Computed values

With Tersoff (force field), we obtain for SiGe9 [I-4m2, No. 119] (+0.8% uniaxial deformation along [110]) a V/N of 22.4 Å³ per atom.